Simulation summary

Mg2ZnO3 (010) surface in #71, d_slab = 8.5 Å by HSE06@PBE → CBM depth below vacuum 2.16 eV